DFT results

## ZnMn2F6 in P42/mnm
r2SCAN+U results
m* of holes parallel to the (001) plane: 2.8 m_0

## Bi2Ba2Si4O13 in C2/c
r2SCAN results
hole effective mass along [100]: 2.9 m_0
hole mass along the b-axis: 2.9 m_0

## Ag2FeInO4 (silver iron indium oxide) in P-3m1
r2SCAN+U results
m* of holes parallel to the (001) plane: 2.2 m_0
hole effective mass along the c axis: 6.3 m_0

## Rb3NaCu2F9 in P-3m1
r2SCAN results
m* of holes parallel to the (001) plane: 17 m_0

## AcPtBr (actinium platinum bromide) in P-3m1
r2SCAN+rVV10 results
m* of holes parallel to the (001) plane: 1.1 m_0
hole effective mass along the c axis: 15 m_0

## CuBi2CaBa2F14 in C2/c
r2SCAN results
hole effective mass along [100]: 49 m_0

## CaMg2Al2N4 (calcium magnesium aluminum nitride) in Cm
r2SCAN results
hole effective mass at 2 degrees from the direction perpendicular to the ab plane: 0.78 m_0
effective hole mass along a direction 2° from the a axis: 1.6 m_0
hole mass along the b-axis: 2.1 m_0

## KLi6UO6 (potassium lithium uranium oxide) in R-3m
r2SCAN+U results
hole effective mass along the c axis: 47 m_0

## C6H14ClNO6 in P21
r2SCAN+rVV10 results
effective hole mass mh along the reciprocal axis a*: 9.6 m_0

## Pb2ZnF6 (lead zinc fluoride) in P42/ncm
r2SCAN results
m* of holes parallel to the (001) plane: 1.0 m_0

## MoO3 in Cmcm
r2SCAN+rVV10 results
hole effective mass along [100]: 1.1 m_0
hole effective mass along the c axis: 1.1 m_0

## LaY2N3 (lanthanum yttrium nitride) in C2/m
r2SCAN results
[10−1] hole mass: 0.48 m_0
[101] hole mass: 0.68 m_0
hole mass along the b-axis: 0.73 m_0